Calculated properties

Q: What does HSE06 give for the (Ge_Al + Hf_Al) complex in α-Al2O3 (lowest-energy structure taken separately for each charge) (remark: the supercell may bias an open shell's anisotropy; not checked against measurements)?
A: The defect level E(0/-1) − Ev, hydrostatic strain with ΔV/V₀ = -1.5% is 6.882 eV, the defect level E(0/-1) − Ev, hydrostatic strain with ΔV/V₀ = +1.5% is 6.707 eV, the thermodynamic transition level ε(0/-1) relative to the valence band maximum under +2% biaxial strain in the (001) plane is 6.174 eV, the ε(0/-1) − E_VBM under [100] uniaxial stress at -1% strain is 6.862 eV and the ε(0/-1) − E_VBM under [100] uniaxial stress at +1% strain is 6.680 eV.

Q: What does LAK on r2SCAN geometries give for an O atom (bonded to 3 In; 3.78 Å from the defect) at an O vacancy (charge +2; the missing O was bonded to 4 In; nearest metals In at 2.4 Å, In at 2.4 Å, In at 2.5 Å, In at 2.6 Å and Zn at 3.7 Å) in a-InZnO (In:Zn = 5:1) (remark: such values missed their lab check; a learned potential made the glass)?
A: The ¹⁷O quadrupolar coupling constant C_Q is 4.14 MHz.

Task: estimate the PBEsol result for the band of the scissor of SH2 bonded to Zn (3 modes per cell) at the reacting site before the step S-H* + MoO2Cl2 → S-MoO2Cl* + HCl on H2S/zb-ZnS(110) (one molecule per top-layer Zn, 1/3 dissociated into SH and H) (supercell cross-section 1.2 nm²).
Answer: harmonic band position averaged over modes with intensities as weights 1087 cm^-1

Task: estimate the LC-ωPBE-D3(BJ)/SMD//B3LYP-D4 result for the Si–N bond-breaking reaction of Si(NH2)F2-N(SiH3)2 (a cluster representing silicon nitride) with HF and HCl in water (3 more waters included explicitly, 1 mol dm⁻³ etchant with its components already associated, proceeds associatively) (remark: this method missed its lab check; the change with temperature is unreliable; a structure keeps a stray imaginary mode; probably overstates the barrier, as another protonated group would leave first; ωB97M-V's Si-N barriers are far below those from measured etch rates).
Answer: log10 of the pseudo-first-order Eyring rate constant per bond in s⁻¹ at 80 °C and 1 mol/L preassociated etchant 7.5

Task: estimate the harmonic transition-state theory on RPBE//rev-vdW-DF2 result for the elementary step HCOOH* ⟶ CHOH* + O* on a Ru(10-15) surface precovered with trimethylenemethane, C(CH2)3, at 2.2 nm⁻² (1.35 nm² cell, tmm: trimethylenemethane) (remark: the layer rearranges into a lower form than its reference; the layer has a lower arrangement that the search missed; counts from the reactant's rearranged layer; the search may have missed a lower arrangement of the layer).
Answer: lg(k_rev/s⁻¹) at 300 °C, site-normalised, unit coverages 0.1

Task: estimate the PBE0-D3(BJ)/SMD//B3LYP-D4 result for the acetic-acid-assisted wet-etch step in which water cleaves the Si-O bond of SiF3-OSiH3, a cluster representing SiO2 (3 added explicit waters, c(etchant) = 1 mol/L, associative path instead of the lowest path located) (remark: this method missed its lab check; rough, as a constrained structure stands in for a saddle).
Answer: maximum Gibbs energy rise from the reactants or any minimum to a later transition state at 25 °C 32.6 kJ/mol

Q: What does HSE06 on r2SCAN geometries give for an O atom (bonded to 2 Ga and 1 Zn; 3.66 Å from the defect) at an O vacancy holding two H (charge 0; as two H on metals; the missing O was bonded to 3 Ga; nearest metals Ga at 2.1 Å, Ga at 2.3 Å, Ga at 2.9 Å, Zn at 3.0 Å and Ga at 3.2 Å) in amorphous In-Ga-Zn oxide (In:Ga:Zn = 1:4:1) (remark: such values missed their lab check; a learned potential made the glass; includes a lasting rearrangement of the glass)?
A: The ¹⁷O quadrupolar coupling constant C_Q is 5.99 MHz.

Task: estimate the PBEsol on r2SCAN+rVV10 geometries result for a polar o-phase (Pca21) Hf0.5Zr0.5O2 (111) layer between two grounded Rh (111) contacts (6 cation planes thick, ordered alloy, fcc Rh strained to fit the film, abrupt single-domain model, polarization counted from cubic fluorite, with 1/2 H added for each outermost cation at its top interface, polarized away from the top interface) (remark: not checked against measurements).
Answer: change in electron barrier height at the top interface relative to the stoichiometric interface 0.10 eV

Task: estimate the r2SCAN+rVV10 result for Mn/Pt(111) (single adatom, 1.5% biaxial compression) (remark: this method missed its lab check on metal adatoms; the program warned about an electronic state).
Answer: adsorption energy relative to the free atom (negative = bound) -4.221 eV

Q: What does r2SCAN+rVV10 give for CoCp(CO)2 adsorbed on aminated monoclinic HfO2(001), with 3.8 bridging NH2 and 3.8 bridging OH per nm² (coverage 0.95 × 10¹⁴ cm⁻², molecular state) (remark: the surface is metastable, as it has a lower form; at best metastable, as a reacted form is lower in r2SCAN+rVV10)?
A: The net charge of the adsorbed species by Bader partitioning is 0.01 e and the adsorption-induced vacuum level shift is -0.66 eV.

Task: estimate the r2SCAN+rVV10 on rev-vdW-DF2 geometries result for an ordered monolayer of the thiol C6H5F9S (R-SH → RS* + H*, R = 1H,1H,2H,2H-perfluorohexyl, H* on a surface anion) on pristine (10-10) face of AlN (molecules packed at 2.59 per nm², 2 to a cell) (remark: this kind of calculation missed its lab check; such changes were mostly too negative).
Answer: ΔΦ (vacuum level shift, no band bending) 0.15 eV

Q: What does RPBE ΔSCF on r2SCAN+rVV10 geometries give for a surface Ta atom (bonded to 10 Ta, and to 2 F of the adsorbate; 0.1 Å above the adsorbate-free surface's top heavy atom) beside reacted XeF2 (split into Xe (with no bond to the surface) and 2 × F (on Ta)) on bare Ta(110) (coverage 0.81 per nm²) (remark: its lab check passed, but had no case like this; other products may be lower)?
A: The Ta 4f7/2 core-level binding energy (CLBE, Fermi-level reference, aligned to one measured peak) is 22.39 eV and the ΔBE(Ta 4f7/2) vs. the substrate peak is 0.82 eV.

Q: What does r2SCAN+rVV10//rev-vdW-DF2 give for the reaction Cu(P(CH3)3)(Cp)* → Cu(Cp)* + P(CH3)3* on Al/Cu-terminated θ-CuAl2(101) (remark: the same calculation in rev-vdW-DF2 missed its lab check; a bond is so stretched that an adsorbate may be little more than its pieces)?
A: The activation barrier relative to the adsorbed reactant is 0.66 eV.

Task: estimate the DLPNO-CCSD(T)/CBS//B3LYP-D4 plus ωB97M-V/SMD solvation with no outer waters result for the aqueous-phase ligand substitution step [Pd(C3H4N2)(H2O)3]²⁺ + C3H4N2 ⇄ [Pd(C3H4N2)2(H2O)2]²⁺ + H2O (ligand, in any protonation state: imidazole) (remark: the same calculation in ωB97M-V/SMD missed its lab check; the method's mean absolute error on like measurements is 9.5 log units).
Answer: decadic logarithm of the complexation constant at 25 °C 13.6

Q: What does HSE06 on r2SCAN geometries give for a Zn atom (bonded to 4 O; 2.40 Å from the defect) at interstitial H (charge -1; as a hydroxyl; nearest metals Zn at 2.4 Å, Zn at 2.4 Å, Zn at 2.4 Å, Zn at 2.6 Å and Zn at 2.7 Å) in a-InZnO (In:Zn = 1:5) (remark: such values missed their lab check; a learned potential made the glass; metals trap two of the electrons, and in HSE06 such forms are almost never as stable as charge +1; includes a lasting rearrangement of the glass; the sign means little, as η is near 1)?
A: The ⁶⁷Zn quadrupolar coupling constant C_Q is -23.6 MHz.

Task: estimate the HSE06 on r2SCAN geometries result for a Ga atom (neighbours O at 1.79, 1.82 and 1.85 Å; H at 1.84 Å; nearest metal Ga at 3.29 Å; 1.83 Å from the defect) at an O vacancy holding one H (charge 0; as H on metal; the missing O was bonded to 2 Ga and 1 Zn; nearest metals Ga at 1.8 Å, Ga at 1.8 Å, In at 3.0 Å, Zn at 3.1 Å and Zn at 4.0 Å) in amorphous InGaZnO4 with a low mass density of 5.24 g cm⁻³ (remark: not checked against measurements; a learned potential made the glass; this method's Ga and In couplings were 30 to 70% too small in two measured radicals; the isotropic part lacks core polarization; this form is never the stable one in HSE06).
Answer: isotropic average Tr(A)/3 of the ⁶⁹Ga hyperfine tensor -12.8 MHz, smallest-magnitude principal value of the ⁶⁹Ga hyperfine tensor -4.2 MHz, gallium-69 principal hyperfine parameter A of intermediate magnitude -16.9 MHz and principal value of A(⁶⁹Ga) with the largest magnitude -17.4 MHz

Q: What does TASK give for interstitial O near the interface of Al2O3 on Al0.25Ga0.75N(0001) (5.9 Å into the Al0.25Ga0.75N from interface 1, the Ga face, (0001), of Al0.25Ga0.75N against Al2O3, bonded to 1 Al + 3 Ga at charge +2, bonded to 1 Al + 2 Ga at charge -2) (remark: one site in one model; a metastable level in HSE06; the same calculation in HSE06 missed its lab check)?
A: The Et − Ev (0/-1), Al0.25Ga0.75N is 2.99 eV.

Q: What does RPBE//r2SCAN+rVV10 give for the reaction Ga(dmae)* + Hdmae(g) → Ga(dmae)2* + H* (on O) (dmae = 2-dimethylaminoethoxide) at a top Ga atom (originally bonded to 3 O) on β-Ga2O3 (010), clean surface (1.37 nm^2 surface supercell) (remark: not checked against measurements; the surface is metastable, as it has a lower form)?
A: The ΔE_uptake of the ligand is -0.92 eV.

Q: What does r²SCAN give for an In atom (bonded to 5 O; 3.43 Å from the defect) at interstitial H (charge -1; as a hydroxyl; nearest metals Ga at 2.4 Å, Ga at 2.4 Å, Ga at 2.5 Å, In at 2.6 Å and Ga at 3.1 Å) in a-InGaO (In:Ga = 1:2) (remark: not checked against measurements; a learned potential made the glass; metals trap two of the electrons, and in HSE06 such forms are almost never as stable as charge +1; includes a lasting rearrangement of the glass; without the cell's charged background, about 0.2 eV higher per unit of positive charge; with the core hole its sign may differ)?
A: The In 1s XPS binding energy shift (initial-state approximation) referenced to the mean of all In sites in the defect-free film is 0.48 eV and the In 1s BE shift (initial state only, same atom, defective minus pristine) is 0.02 eV.

Task: estimate the HSE06 result for the Te_O defect in monoclinic ZrO2 [#14] (charge -1, spin 1/2, on the O site with 3 Zr at a mean 2.09 Å, about C1 symmetry, nucleus: Zr with 6 O at 2.11 to 2.26 Å and 1 Te at 2.60 Å, with the most spin) (remark: hardly checked against measurements for such a metal; much of the isotropic part may be the PAW potential's error; the isotropic part is numerically unsure by about 3 MHz; the orbital term is left out, and may be large; the isotropic part lacks core polarization).
Answer: isotropic component of the ⁹¹Zr hyperfine tensor 58.4 MHz

Q: What does PBE0-D3(BJ)/SMD//B3LYP-D4 with no outer waters give for the aqueous complexation reaction [Fe(H2O)6]³⁺ + C7H5O2⁻ = [Fe(C7H5O2)(H2O)5]²⁺ + H2O (ligand, in any protonation state: benzoate) (remark: the same calculation in ωB97M-V/SMD missed its lab check; the method's mean absolute error on like measurements is 10.0 log units)?
A: The decadic logarithm of the complexation constant at 25 °C is 15.6.

Task: estimate the rev-vdW-DF2 result for the band of the symmetric Si-C stretch of CH3 bonded to Si (mixed with the symmetric Si-O stretch of O bonded to two Si; one mode per cell) at the reacting site before the step O-SiMe3* + ZrCp(NMe2)3 → O-Zr(C5H5)(NMe2)2* + SiMe3(NMe2) (earlier: SiMe3(NMe2) binds at O-H and loses NMe2 as HNMe2) on alpha-cristobalite SiO2 (101) surface carrying 4.9 × 10¹⁴ single silanols/cm² (supercell cross-section 1.6 nm²) (remark: not checked against measurements; less sure, as it couples to atoms that were held).
Answer: IIR per cell (E ⊥ surface) 5.1 km/mol

Q: What does B3LYP-D4/C-PCM give for the first Al-As hydrolysis transition state (AlAs cluster model Al(OH)2(H2O)-AsH2, aqueous) (3 further explicit waters, in pure water, hydrolysis; at this point: Al-As breaks)?
A: The Al–As(leaving group) distance is 3.323 Å and the imaginary frequency magnitude is 126 cm^-1.

Q: What does r2SCAN-D4/SMD//B3LYP-D4 with no outer waters give for the aqueous conversion of [Ru(C2H7NO)(OH)(H2O)4]⁺ (octahedral, singlet, ligand bound by 1 amine N, protonated at alcohol O) to [Ru(C2H7NO)(OH)(H2O)3]⁺ (octahedral, singlet, ligand bound by 1 alcohol OH and 1 amine N, protonated at coordinated alcohol O) (balanced by liquid water; ligand, in any protonation state: ethanolamine) (remark: not checked against measurements)?
A: The standard Gibbs energy difference (products − reactants) at 25 °C is 0.4 kJ/mol.

Task: estimate the HSE06 on r2SCAN+rVV10 geometries result for wurtzite ZnO with Ce replacing Zn at the 180° domain wall on (21-30) (IDB* wall with one kink per 2.5 unit cells, moving by kink propagation, q = +2, wall area per defect 89 Å²) (remark: not checked against measurements; uncorrected for its images' field, which can attract the wall).
Answer: trapping energy of the defect at the domain wall, positive if attractive 0.240 eV and absolute domain-to-domain energy difference of the defect 0.007 eV

Q: What does PBEsol on r2SCAN+rVV10 geometries give for the 8-cation-layer free-standing (100) slab of NaCl-type GaN (Fm-3m) (2×2 slab, coverage of 2 H2O per 36 Å² on each face) (remark: not checked against measurements; it may have no barrier to the lower form; sensitive to the arrangement of H; only metastable)?
A: The vacuum-level difference ΔE_vac between the two sides (absolute value) is 0.00 eV.

Q: What does HSE06 give for the (N_O + H_i) complex in bixbyite In2O3 (total spin moment of 1 μB in the +1 charge state and 0 μB in the 0 charge state, with a metastable structure in the 0 charge state) (remark: one charge is never the lowest (negative U); such barriers missed their lab check, and real ones can be far lower)?
A: The classical electron-capture energy barrier from the crossing of the configuration-coordinate curves, initial charge +1 is 0.00 eV and the Eb (Marcus), electron capture, q = +1 is 0.00 eV.

Q: What does r2SCAN-D4/SMD//B3LYP-D4 with no outer waters give for the aqueous conversion of [Ru(H2PO4)2(OH)(H2O)3] (octahedral, doublet, ligand bound by 2 phosphoryl O, protonated at phosphoryl O ×4) to [Ru(HPO4)(H2PO4)(H2O)3] (octahedral, doublet, ligand bound by 3 phosphoryl O, protonated at phosphoryl O ×3) (balanced by liquid water; ligand, in any protonation state: phosphate) (remark: not checked against measurements)?
A: The standard Gibbs energy difference (products − reactants) at 25 °C is 17.3 kJ/mol.

Q: What does r²SCAN give for N on O's site near the interface of amorphous SiO2 on amorphous InGaZnO4 (0.3 Å into the amorphous SiO2 from interface 1, at a site bonded to 1 In + 1 Si + 1 Zn, Fermi level at the VBM of amorphous InGaZnO4, against N2 molecules and O2 molecules) (remark: one site in one model; includes a wider rearrangement of the stack; not checked against measurements)?
A: The formation energy for a defect charge of +1 is 3.73 eV.

Q: What does r²SCAN give for an O atom (bonded to 4 Zn; 2.84 Å from the defect) at an O vacancy (charge +2; the missing O was bonded to 4 Zn; nearest metals Zn at 1.9 Å, Zn at 2.0 Å, Zn at 2.3 Å, Zn at 2.4 Å and Ga at 2.9 Å) in a-GaZnO (Ga:Zn = 1:5) (remark: such values missed their lab check; a learned potential made the glass)?
A: The ¹⁷O quadrupolar coupling constant C_Q is -2.45 MHz and the quadrupole asymmetry parameter η is 0.61.

Task: estimate the HSE06 result for Sc_Al defect near the interface between amorphous Al2O3 and the amorphous InGa3Zn2O8 beneath it (a-InGa3Zn2O8 side, 0.1 Å from interface 1, site with 5 O nearest neighbors) (remark: one site in one model; shallow levels aren't counted).
Answer: only stable charge state within the gap of amorphous InGa3Zn2O8 0.00 e

Q: What does DD-PBE0 on HSE06 geometries give for the Co_Ge defect in diamond-cubic Ge [#227] (at the measured lattice, charge 0, spin 1/2, about C3v symmetry, nucleus: Ge with 4 Ge at 2.45 Å, 6.18 Å from the atom with the most spin, mean of 3 alike) (remark: may be spin-contaminated; the isotropic part lacks core polarization)?
A: The ⁷³Ge isotropic HF parameter a is -9.52 MHz and the anisotropic ⁷³Ge hyperfine coupling constant b (A∥ = a + 2b) is 0.13 MHz.